Calculated properties

r2SCAN run on BaZrO₃ (space group I4/mcm, no. 140) finished: average electron effective mass = 0.52 mₑ
r2SCAN run on LaZrNO2 (space group Pmma) finished: average electron effective mass = 0.55 mₑ